DFT results

compound	case	functional	remark	result
MoO(OH)I2 adsorbed on Mo(110)	-	RPBE//rev-vdW-DF2	the same calculation in rev-vdW-DF2 missed its lab check	E_form using solid Mo and HI, H2O and H2 gases as references -4.36 eV
amorphous gallium zinc oxide (1:1 Ga:Zn) with one O replaced by Cl	at an O site with original bond lengths of 1.84 and 1.86 Å (Ga–O) and 1.94 Å (Zn–O), EF at the CBM, relative to ½Cl2 and ½O2	HISS	a learned potential made the glass; not checked against measurements; one site in one model; includes a lasting rearrangement of the glass	formation energy at charge -1 2.74 eV
interstitial F in amorphous InGaZnO4 of low density (5.53 g/cm³)	at a site where it rests at charge -1 as a fluoride ion, with F bonded to Zn at 2.02 Å, In at 2.31 Å, Fermi level at the conduction band minimum, against ½F2	HSE06 (relaxed in HSE06)	a learned potential made the glass; not checked against measurements; one site in one model	formation energy at charge -1 -3.89 eV
Cl on O's site in amorphous In-Zn oxide (In:Zn = 2:1)	at an O site originally bonded to Zn at 2.07 Å, Zn at 2.10 Å, In at 2.17 Å, In at 2.32 Å, Fermi level at the conduction band minimum, against ½Cl2 and ½O2	r2SCAN	a learned potential made the glass; not checked against measurements; one site in one model	formation energy at charge +1 0.34 eV
an interstitial N2 molecule in amorphous In-Zn oxide (In:Zn = 1:2)	at a site beside a void where it rests at charge 0 as an N2 molecule, with N bonded to no metal, and N bonded to In at 2.45 Å, Fermi level at the conduction band minimum, against N2 gas	HISS	a learned potential made the glass; not checked against measurements; without dispersion; one site in one model	formation energy at charge 0 1.30 eV
SiHF/Ir(111) adsorption system	-	optB88-vdW//rev-vdW-DF2	the same calculation in rev-vdW-DF2 missed its lab check	formation energy w.r.t. HF(g) + SiH4(g) + H2(g) -2.94 eV
F_O defect in a-In-Ga-Zn-O with a cation ratio of In:Ga:Zn = 3:1:2	at an O site originally bonded to Zn at 1.94 Å, Ga at 1.95 Å, Zn at 2.06 Å, In at 2.24 Å, Fermi level at the conduction band minimum, against ½F2 and ½O2	HSE06	a learned potential made the glass; not checked against measurements; one site in one model; may include the glass's own relaxation; in a larger cell the conduction band may take its electrons; includes a lasting rearrangement of the glass	formation energy at charge -1 2.28 eV
interstitial F in amorphous In-Zn oxide (In:Zn = 1:3)	at a site where it rests at charge -1 as a fluoride ion, with F bonded to Zn at 1.96 Å, Zn at 2.31 Å, Fermi level at the conduction band minimum, against ½F2	DD-PBE0	a learned potential made the glass; not checked against measurements; one site in one model	formation energy at charge -1 -2.77 eV